Calculated properties

We ran DFT-PBEsol on the Al_Ir defect in post-perovskite calcium iridate (sublattice concentration 1/6) and found that its mean density of states in a window of roughly ±0.4 eV centred on EF is 0.479 states/eV per atom. When Zr3HfSb2P2 (space group Cm) is calculated with rev-vdW-DF2, the mean density of states in a window of roughly ±0.4 eV centred on EF is 0.311 states/eV per atom. We ran SCAN+rVV10 on rhombohedral LaGaO3 (space group R-3c) and found that its ΔEf is -3.1 eV atom⁻¹. When the Sb_S defect (site 7 of 10) in NbZr3HfS10 (space group P3m1) (sublattice concentration 1/30) is calculated with r²SCAN+D3(BJ), the mean density of states in a window of roughly ±0.4 eV centred on EF is 0.246 states/eV per atom. We ran HISS on a BiMnS2Br(100) slab (space group C2/m) (6.2-Å-thick slab) (remark: not the ground state) and found that its maximum spin magnetic moment on a single atom is 4.614 Bohr magnetons. When Hg2Zn5Cd3S2Te8 (space group P1) is calculated with PET-OMat-S+D3(BJ) (machine-learned potential), the GH is 18.20 GPa, the Hill-averaged Young's modulus is 48.35 GPa, the max. Γ phonon freq. (computed cell) is 289.4 1/cm, the E_mix (ref. HgZn4STe4 and HgCd4STe4, both I-4) is 2.324 meV atom⁻¹, the ν (Hill average) is 0.328 and the longitudinal acoustic velocity (polycrystalline average) is 3.412 km s⁻¹. In the lab, NiMoO4 (C2/m) shows a formation enthalpy of -251.3 kcal/mol (298 K). We ran r²SCAN+rVV10 on NiMoO4 (nickel molybdate) (space group Cmcm) (remark: doubtful: it includes the strain energy of another functional's geometry) and found that its ΔEf is -1.8 eV atom⁻¹. We ran DFT-PBEsol on the (100) surface of BaCoNiP2 (space group I-4m2) (7.6 Å film) and found that its surface energy is 1.0 J m-2. We ran hybrid DFT (HSE06) on the Pt_Al defect (site 1 of 3) in Al2Ti (space group Cmmm) (sublattice concentration 1/24) and found that its mean density of states in a window of roughly ±0.4 eV centred on EF is 0.350 states/eV per atom. When the (100) surface of Ni5Sn (space group Cmmm) (7.3 Å film) is calculated with BEEF-vdW, the mean density of states in a window of roughly ±0.2 eV centred on EF is 1.394 states/eV per atom, the spin polarization near the Fermi level is -38.18 % and the maximum spin magnetic moment on a single atom is 0.264 Bohr magnetons. We ran HSEsol on ZrAu4 (space group I4/mmm) and found that its calculated bandgap is 0.0 eV. When a CuScOS(101) slab (space group P4/nmm) (6.6-Å-thick slab) is calculated with DFT-PBEsol, the avg. NN distance rNN is 2.074 Å, the slab thickness between the outermost nuclei is 5.930 Å and the shortest nearest-neighbor distance is 1.955 Å.